DFT results

Compound & Case & Method & Remark & Result \\
\hline
m-HfO$_{2}$(001) with 7.6 bridging OH nm⁻², after F substitution of 7.6 OH nm⁻² & reaction OH(surface) + 1/2 F2(g) → F(surface) + 1/2 O2(g) + 1/2 H2(g), in-plane supercell area: 1.05 nm2 & rev-vdW-DF2//r²SCAN+rVV10 & not checked against measurements & mean reaction energy (from zero up to this coverage) -0.63 eV \\
bare Cu(111) following nitrogen adsorption, 4.6 × 10¹⁴ cm⁻² N added & reaction NH3(g) → N(surface) + 3/2 H2(g), in-plane supercell area: 0.66 nm2 & rev-vdW-DF2//r²SCAN+rVV10 & r2SCAN+rVV10 missed its lab check; a rebuilt layer, which a real surface needn't reach & mean reaction energy (from zero up to this coverage) 1.99 eV \\
Si$_{0.5}$Ge$_{0.5}$(100)-(2×1), with one H on each dimer atom, after adsorbing 1.6 HCl per nm² & reaction HCl(g) → HCl(surface, split or whole), in-plane supercell area: 1.23 nm2 & r²SCAN+rVV10 & this method missed its lab check on metals; a rebuilt layer, which a real surface needn't reach; one random arrangement of the alloy & mean reaction energy (from zero up to this coverage) -0.97 eV; mean reaction energy (from 0.8 per nm² up to this coverage) -0.96 eV \\
bare Al(100) following oxygen adsorption, 18.9 × 10¹⁴ cm⁻² O added & reaction H2O(g) → O(surface) + H2(g), in-plane supercell area: 1.27 nm2 & r²SCAN+rVV10 & this method missed its lab check; a rebuilt layer, which a real surface needn't reach & mean reaction energy (from zero up to this coverage) -2.67 eV \\
initially clean Si(100)-p(2×2) with buckled dimers after adsorption of 13.5 H atoms per nm² & reaction 1/2 H2(g) → H(surface), in-plane supercell area: 1.18 nm2 & RPBE//r²SCAN+rVV10 & r2SCAN+rVV10 missed its lab check on metals; a rebuilt layer, which a real surface needn't reach & mean reaction energy (from zero up to this coverage) -0.40 eV; mean reaction energy (from 10.2 per nm² up to this coverage) 0.12 eV \\